Simulation summary

Task: estimate the HISS result for GdPd2Si [Pnma].
Answer: average DOS within approximately ±0.4 eV of the Fermi level 0.290 states/eV per atom, spin polarisation in the vicinity of the Fermi level 9.60 % and largest atomic spin magnetic moment 7.101 μ_B

Task: estimate the r2SCAN result for a neutral Rh vacancy defect (Vac_Rh) in Nb2RhAu2 [Immm, orthorhombic] (periodic cell with 35 atoms).
Answer: average DOS within approximately ±0.4 eV of the Fermi level 0.765 states/eV per atom

Task: estimate the BLYP result for La3YSb4 [Cmmm, orthorhombic].
Answer: average DOS within approximately ±0.4 eV of the Fermi level 0.168 states/eV per atom

Task: estimate the MS0 result for an As-for-P substitution (As_P) (site 2 of 2) in Y6P3TeSe2 [P-1, triclinic] (1/9 substitution).
Answer: average DOS within approximately ±0.4 eV of the Fermi level 0.314 states/eV per atom

Task: estimate the HSE06 result for neutral Zr on the Nb site (Zr_Nb) in Zr3NbC2N2 [R-3m, rhombohedral] (periodic cell with 32 atoms).
Answer: average DOS within approximately ±0.4 eV of the Fermi level 0.262 states/eV per atom

Q: What does PBEsol give for Ba2MgPd4In3 [P-4m2, tetragonal]?
A: The average DOS within approximately ±0.4 eV of the Fermi level is 0.530 states/eV per atom.

Task: estimate the r2SCAN result for ZrCuAl2 [P4/mmm].
Answer: average DOS within approximately ±0.4 eV of the Fermi level 0.380 states/eV per atom

Task: estimate the PBEsol result for a neutral Se vacancy (next to 1 Y) in CaYSe2F [P4/nmm] (30-atom cell).
Answer: average DOS within approximately ±0.4 eV of the Fermi level 0.168 states/eV per atom

Q: What does MS-PBEl give for lacunar spinel V4AlS8 [F-43m, cubic] (remark: doubtful: the cells may be in different spin or electronic states, so their differences needn't come from the stated change)?
A: The average DOS within approximately ±0.4 eV of the Fermi level is 0.656 states/eV per atom.

Task: estimate the PBEsol result for neutral Rh on the Pt site (Rh_Pt) in RhPt3Al4 [R3, rhombohedral] (periodic cell with 32 atoms).
Answer: average DOS within approximately ±0.4 eV of the Fermi level 0.431 states/eV per atom

Task: estimate the PBEsol result for a neutral Ti vacancy defect (Vac_Ti) (site 2 of 2) in NbTi3O8 [Immm, orthorhombic] (periodic cell with 36 atoms).
Answer: average DOS within approximately ±0.4 eV of the Fermi level 0.270 states/eV per atom

Task: estimate the r2SCAN result for a neutral C interstitial in Sr2Ti2O5 [P4/mmm] (36-atom cell).
Answer: average DOS within approximately ±0.4 eV of the Fermi level 0.260 states/eV per atom

Q: What does rev-vdW-DF2 give for an As-for-Se substitution (As_Se) (site 3 of 4) in Ta3ReSe8 [Imm2, orthorhombic] (6.25% As-doped) (remark: doubtful: the cells may differ in a second way, such as a distortion that only some of them made, so their differences needn't come from the stated change)?
A: The average DOS within approximately ±0.4 eV of the Fermi level is 0.390 states/eV per atom.

Task: estimate the optB88-vdW result for a neutral In vacancy defect (Vac_In) in Sr5Ag2In [Fmmm, orthorhombic] (periodic cell with 32 atoms).
Answer: average DOS within approximately ±0.4 eV of the Fermi level 0.824 states/eV per atom

Q: What does HSE06 give for the neutral O interstitial (O_i) in Pt9CuSn2 [P4/mmm, tetragonal] (periodic cell with 24 atoms)?
A: The average DOS within approximately ±0.4 eV of the Fermi level is 0.486 states/eV per atom.

Task: estimate the r²SCAN+D3(BJ) result for the neutral C interstitial (C_i) in Ti3GeN [Cmcm, orthorhombic] (periodic cell with 30 atoms).
Answer: average DOS within approximately ±0.4 eV of the Fermi level 0.488 states/eV per atom

Task: estimate the optB88-vdW result for a Sb-for-Se substitution (Sb_Se) (site 9 of 9) in Ta4MoSSe9 [Cm, monoclinic] (1/27 substitution).
Answer: average DOS within approximately ±0.4 eV of the Fermi level 0.658 states/eV per atom

Task: estimate the optB88-vdW result for the neutral B interstitial (B_i) in CaPd2P2 [P2/m, monoclinic] (periodic cell with 30 atoms).
Answer: average DOS within approximately ±0.4 eV of the Fermi level 0.330 states/eV per atom

Q: What does r2SCAN give for In3Al3N2As4 [P3m1]?
A: The average DOS within approximately ±0.4 eV of the Fermi level is 0.054 states/eV per atom.

Task: estimate the HSE06 result for Co3Al3Si4 [Im-3m].
Answer: average DOS within approximately ±0.4 eV of the Fermi level 0.223 states/eV per atom

Task: estimate the BEEF-vdW result for IrBiSe [P2_1/c, monoclinic].
Answer: average DOS within approximately ±0.4 eV of the Fermi level 0.180 states/eV per atom

Q: What does rMS-RPBEl give for a Se-for-N substitution (Se_N) (5-fold site) in Ta4N5 [I4/m, tetragonal] (1/20 substitution)?
A: The average DOS within approximately ±0.4 eV of the Fermi level is 0.199 states/eV per atom.

Task: estimate the mTASK result for Sn substituting for In in AuCu4In [F-43m] (1 in 4).
Answer: average DOS within approximately ±0.4 eV of the Fermi level 0.309 states/eV per atom

Q: What does PBEsol give for a neutral Hf-on-Zr antisite (site 2 of 2) in HfZr3N4 [P-6m2] (32-atom cell)?
A: The average DOS within approximately ±0.4 eV of the Fermi level is 0.258 states/eV per atom.